DFT results

At the r2SCAN+rVV10 level, tetragonal ZrPt5As [P4/mmm] shows a density of states within about 0.2 eV of the Fermi level of 0.357 states/eV per atom.